At the DFT (r2SCAN) level, a (001) slab of gamma-TaNO (t_film = 19.2 Å) shows a CBM depth below vacuum of 4.2 eV.
According to TASK, a sheet of CoTeI in P21/m (2 layers) has a CBM depth below vacuum of 4.0 eV.
At the HISS+SOC level, a (11-20) slab of ordered ZnS0.4Se0.2Te0.4 in R3m, no. 160 (t_film = 4.0 Å) shows a CBM depth below vacuum of 2.6 eV.
At the HSE12s level, a thin (110)-oriented layer of thallium bismuth telluride Tl5BiTe4 (approximately 9 Å thick, indexed in the ordered unit cell, with Ag on the outermost Tl sites) shows a CBM depth below vacuum of 3.8 eV.
According to hybrid DFT (HSE06), a (110) film of Ba2CaTeO6 (about 12 Å thick) has a CBM depth below vacuum of 2.5 eV.
According to hybrid DFT (HSE06), the (010) surface of Na5InO4 in Pmmn (7.6 Å film) has a CBM depth below vacuum of 1.8 eV.
At the DFT (LDA) level, a (100) slab of InGa2As2Sb in I-4m2, no. 119 (t_film = 8.4 Å) shows a CBM depth below vacuum of 4.2 eV.
At the BEEF-vdW level, a (100) slab of scandium copper selenide ScCuSe2 in C2/m, no. 12 (t_film = 12.5 Å) shows a CBM depth below vacuum of 4.3 eV.
According to MGGAC, the (100) surface of SrGeV2O8 in C2/m (12.6 Å film) has a CBM depth below vacuum of 5.3 eV.
According to DFT (r2SCAN), the (110) surface of NbCoGe in F-43m (18.0 Å film) has a CBM depth below vacuum of 4.2 eV.
According to DFT (r2SCAN), a (10-10) slab of nickel rhodium fluoride NiRhF6 in R-3, no. 148 (t_film = 4.3 Å) has a CBM depth below vacuum of 7.8 eV.
At the DFT (PBEsol) level, a (101) slab of Cs2TeCl4I2 in I4/mmm, no. 139 (t_film = 18.8 Å) shows a CBM depth below vacuum of 3.9 eV.
According to r2SCAN+rVV10, a (001) slab of low cristobalite (SiO2) (t_film = 8.8 Å) has a CBM depth below vacuum of 4.2 eV. Measurements on SiO2 (phase not stated) find an electron affinity of 0.9 eV.
At the HISS level, a (100) slab of barium strontium oxide BaSr2O3 in Immm, no. 71 (t_film = 9.2 Å) shows a CBM depth below vacuum of 1.0 eV.
At the SG4 level, a (100) slab of PdTl2Br2Cl4 in I4/mmm, no. 139 (t_film = 10.4 Å) shows a CBM depth below vacuum of 5.9 eV.
According to HSE06+D3(BJ), a two-dimensional structure of VSn3SSe7 in Pm, no. 6 (N = 2 layers) (remark: doubtful: this k-mesh is coarse for a metal) has a CBM depth below vacuum of 5.9 eV.